Calculated properties

the coincidence interface of RuAl(110) with Ti(0001) (surface cell ratio 10:18, misorientation 5.3°, Ti strain ε1 = -2.2%, ε2 = -4.2%) was studied in r²SCAN (remark: this method missed its lab check; an idealized interface; the partner is strained, as a thick film wouldn't be), where its work of adhesion equals 4.82 J m-2.
Within RPBE, the coincidence interface of Ir(111) with N-terminated WC-type TaN(0001) (16:13 lattice match, 13.9° rotation, strains of 2.7% and 2.7% in TaN) (remark: the same calculation in r2SCAN missed its lab check; an idealized interface; the parted face is only metastable) is found to have a work of adhesion of 1.47 J m-2 and a work of separation for a clean split at the interface, with no atoms transferred between the faces of 2.06 J m-2.
the rock-salt TaC(001) / bcc Mo(110) junction (listed from the bottom up, matched at 5:7 surface cells, strained by up to 0.6%, each crystal's close-packed rows turned from the last one's by 9°) was studied in RPBE (remark: the same calculation in r2SCAN missed its lab check; an idealized interface), where its work of adhesion per unit area for molybdenum atop TaC equals 2.69 J m-2.
Within r2SCAN+rVV10, the coincidence interface of tetragonal MoSi2(110) with two sheets of graphene (matched at 4:13 surface cells, rotated by 13.9°, graphene strained by 2.1% and 1.8%) (remark: the same calculation in r2SCAN missed its lab check; an idealized interface) is found to have a work of adhesion of 0.48 J m-2.